r²SCAN+U+rVV10 run on rhombohedral ordered Rb0.5K0.5VCl4 in R-3 finished: K NQCC (absolute value) = 0.254 MHz, highest ν_NQR(K) = 0.127 MHz, V-site Vzz = 0.128 ×10²¹ V/m², quadrupole asymmetry parameter for vanadium = 0.00, V NQCC (absolute value) = 0.161 MHz, highest ν_NQR(V) = 0.035 MHz
r²SCAN+rVV10 run on triclinic Rb2MnSe2S in P-1 finished: S NQCC (absolute value) = 8.79 MHz, highest ν_NQR(S) = 4.50 MHz
DFT-r2SCAN run on tetragonal Ba2SrIn in P4mm finished: In NQCC (absolute value) = 118 MHz, highest ν_NQR(In) = 19.7 MHz
DFT-r2SCAN run on tetragonal CaCo2SiB in I4mm finished: Co NQCC (absolute value) = 8.06 MHz, highest ν_NQR(Co) = 1.70 MHz, Si-site Vzz = 1.80 ×10²¹ V/m², quadrupole asymmetry parameter for silicon = 0.00, B-site Vzz = 1.47 ×10²¹ V/m², quadrupole asymmetry parameter for boron = 0.00
DFT-r2SCAN run on ZnMnSe2 in R3m finished: Mn NQCC (absolute value) = 2.80 MHz, highest ν_NQR(Mn) = 0.766 MHz
DFT-r2SCAN run on tetragonal Ca2MgIr3Ga4 in P-4m2 finished: Mg NQCC (absolute value) = 6.85 MHz, highest ν_NQR(Mg) = 2.06 MHz
r²SCAN+rVV10 run on CsCuScCl5 in C2/c finished: Cu NQCC (absolute value) = 5.53 MHz, highest ν_NQR(Cu) = 2.79 MHz, Sc-site Vzz = -1.30 ×10²¹ V/m², quadrupole asymmetry parameter for scandium = 0.46, Sc NQCC (absolute value) = 6.93 MHz, highest ν_NQR(Sc) = 1.45 MHz
DFT-r2SCAN run on tetragonal LaZnSnH in P4/nmm finished: H NQCC (absolute value) = 0.0086 MHz, highest ν_NQR(H) = 0.0064 MHz